Q: What does HSE06-D3(BJ)//r2SCAN+rVV10 with a ωB97M-V cluster correction give for the etch step (*O)3SiH + HCl(g) → (*O)2SiHCl + *OH (HCl breaking the Si-O back bond) on α-cristobalite SiO2(101) with 4.9 single silanols per nm² (1.63 nm² cell) (remark: r2SCAN+rVV10 missed its lab check on barriers)?
A: The barrier height ΔE‡ above the adsorbed pre-reaction complex is 1.54 eV, the E_TS (relative to separated reactants) is 1.06 eV and the energy barrier for the reverse reaction is 0.41 eV.

Task: estimate the rev-vdW-DF2//r2SCAN+rVV10 result for the reaction [C4H7O2]* + MoCl5 → Cl* + [C4H7O2]MoCl4 at a full inhibitor layer of butanoic acid (bound by nPrCOOH + NH2* → C4H7O2* + NH3; 4.3 per nm²) on a-Si3N4 with 4.3 NH2/nm² and 4.3 NH/nm² (surface cell area 1.16 nm²) (remark: not checked against measurements; a structure isn't fully relaxed; from a constrained structure, not a true saddle; its edge-sharing tetrahedra may be unusually reactive; its electronic state is in doubt; one patch of a glass that a learned potential made; other bonds change too; the slab has a lower form).
Answer: barrier height measured from the adsorbed state 4.26 eV

Q: What does ωB97M-V//r2SCAN+rVV10 give for the reaction SiH2Cl* + H* → SiH2* + HCl(g) (elimination from an adsorbed fragment; the group's Cl leaves with the other site's H, and its Si atom bonds to that site) at two neighbouring rebonded atoms at a step's foot (Si-SiH2Cl and Si-H) on otherwise hydrogen-covered silicon (001)-(2×1) surface with SB steps in the rebonded configuration (4.73 nm² supercell) (remark: not checked against measurements)?
A: The E_a is 3.12 eV and the barrier for the back reaction of the adsorbed products is 1.11 eV.

Task: estimate the HSE06-D3(BJ)//r2SCAN+rVV10 result for the reaction H* + Cl* → HCl(g) (recombinative desorption) at neighbouring atoms of two dimers in one row (Si-H and Ge-Cl) on otherwise hydrogen-terminated Si(001) 2x1 surface (2.36 nm² supercell) (remark: r2SCAN+rVV10 missed its lab check on barriers; a lower path may exist; the saddle may be that of another motion).
Answer: E_a 2.63 eV, barrier for the back reaction of the adsorbed products 0.01 eV and overall activation energy, largest rise from any state to a later one, with desorption included 2.70 eV

Q: What does rev-vdW-DF2//r2SCAN+rVV10 give for the reaction O-Hf(NEtMe)3* → O-HfH(NEtMe)2* + MeN=CHMe (β-hydride elimination; following O-H* + Hf(NEtMe)4 → O-Hf(NEtMe)3* + HNEtMe; the grafted Hf is bonded to two O of the surface) on monoclinic HfO2(-111) with hydroxyl coverages of 2.3 OH/nm² (terminal) and 2.3 OH/nm² (bridging) (1.31 nm² supercell) (remark: not checked against measurements)?
A: The E_a is 1.95 eV, the barrier for the back reaction of the adsorbed products is 0.33 eV and the overall activation energy, largest rise from any state to a later one, with desorption included is 2.08 eV.